DFT results

Task: estimate the r2SCAN+SOC result for a (110)-oriented ZnMoZrHf surface (P4mm) (d_slab = 11.9 Å) (remark: doubtful: it includes the strain energy of another functional's geometry).
Answer: surface formation energy 2.01 J/m²

Task: estimate the MACE-MPA-0 (machine-learned potential) result for a (010)-oriented Mo₂SiGe₃ surface (Cm) (d_slab = 9.8 Å).
Answer: surface formation energy 1.93 J/m²

Q: What does LDA give for the (101) surface of AgCu4Zn5 (P4/mmm) (11.2 Å film) (remark: doubtful: it includes the strain energy of another functional's geometry)?
A: The surface formation energy is 1.66 J/m².

Q: What does LDA give for a (010)-oriented Ni₂Y₃Si₂ surface (Immm) (d_slab = 10.1 Å) (remark: doubtful: it includes the strain energy of another functional's geometry)?
A: The surface formation energy is 1.70 J/m².